{"formula": "bare wurtzite ZnO(10-10)", "case": "surface Zn atom (bonded to 3 O, and to F of the adsorbate; level with the adsorbate-free surface's top heavy atom; Zn-O 1.93 to 2.08 Å, Zn-adsorbate F 1.94 Å) beside reacted HF (split into F (on Zn) and H (on O)), coverage 0.75 per nm²", "xc": "HSE06 ΔSCF on r²SCAN+rVV10 geometries", "remark": "its lab check passed, but had no case like this; its calibration, in a metal, may not carry over; other products may be lower", "core-level Zn 2p3/2 binding energy (from the vacuum level of the adsorbate-free surface, calibrated to one measured line) [eV]": 1027.01}